Simulation summary

| crystal | space group | case | theory | remark | magnetic moment [μB per atom] | experiment |
|---|---|---|---|---|---|---|
| Cs₂IrFCl₅ | I4mm, No. 107 | (100) surface, 14.2-Å-thick slab | r2SCAN+D3(BJ) | - | 0.11 | - |
| intermetallic Ti₂CrIr | Fm-3m, No. 225 | - | WC | - | 0.14 | - |
| EuIrSn2 | Cmcm | (001) surface, 7.5 Å film | HSE06 hybrid DFT | - | 1.76 | - |
| CmO₂ | Fm-3m, No. 225 | (110) surface, 9.5-Å-thick slab | PBEsol+SOC | - | 1.87 | - |
| K₂IrCl₂Br₄ | C2/m, No. 12 | (001) surface, 5.8-Å-thick slab | HSE06 hybrid DFT | - | 0.11 | - |
| intermetallic HoIn₃ | Pm-3m, No. 221 | - | DFT (PBEsol) | - | 0.90 | - |
| tantalum chromium selenide (Ta₂CrSe₆) | C2/m, No. 12 | isolated sheet, 2-layer | rVV10 | - | 0.27 | - |
| lithium uranium oxide (Li₃UO₄) | I4/mmm, No. 139 | (100) surface, 4.4-Å-thick slab | HSE06 hybrid DFT | - | 0.12 | - |
| calcium iron oxide (Ca₄FeO₅) | I4/m, No. 87 | (001) surface, 9.4-Å-thick slab | r2SCAN+rVV10 | - | 0.40 | - |
| intermetallic Pt₂Ni | I4₁/amd, No. 141 | (001) surface, 17.1-Å-thick slab | DFT (PBEsol) | - | 0.45 | - |
| vanadium tin sulfide (VSnS₄) | P2₁/c, No. 14 | (001) surface, 12.4-Å-thick slab | r2SCAN meta-GGA | - | 0.25 | - |
| CoSnO3 | R-3 | - | r2SCAN meta-GGA | - | 0.60 | - |
| intermetallic Fe₃Sn | P6₃/mmc, No. 194 | (10-10) surface, 13.9-Å-thick slab | HSE06 hybrid DFT | - | 2.07 | - |
| intermetallic MnFe₂Ni₂ | R-3m, No. 166 | (0001) surface, 8.0-Å-thick slab | HISS | doubtful: the cells may be in different spin or electronic states, so their differences needn't come from the stated change | 2.40 | - |
| scandium manganese arsenide (Sc₆MnAs₂) | - | slab model of the (10-10) surface, thickness ≈ 12 Å, indices referred to the ordered cell, La substituted for the outermost Sc | HSE06 hybrid DFT | - | 0.12 | - |
| intermetallic Fe₆CoPt₂Ni | P4mm, No. 99 | (110) surface, 7.7-Å-thick slab | r2SCAN meta-GGA | - | 2.15 | - |
| intermetallic V₂Pd₅ | C2/c, No. 15 | (001) surface, 3.5-Å-thick slab | r2SCAN meta-GGA | - | 0.69 | - |
| Fe | Fm-3m, No. 225 | - | DFT-LDA | doubtful | 0.00 | Fe (bcc α): saturation moment per atom = 2.2 μB |
| VCo4Ga3 | I4/mmm | - | r2SCAN meta-GGA | - | 0.31 | - |
| CrGeO₄ | I4₁md, No. 109 | (110) surface, 8.8-Å-thick slab | r2SCAN meta-GGA | - | 0.33 | - |
| intermetallic Co₃AgCu₃ | R3m, No. 160 | (11-20) surface, 5.1-Å-thick slab | DFT-LDA | - | 0.72 | - |
| intermetallic MnFe₈Pd₃ | Pmmm, No. 47 | - | DFT (PBEsol) | - | 2.19 | - |
| lithium nickel oxide (Li₂NiO₂) | - | slab model of the (0001) surface, thickness ≈ 10 Å, Ag substituted for the outermost Li | AM05 | - | 0.31 | - |
| U3O8 | Cmmm | - | HSE06 hybrid DFT | - | 0.18 | - |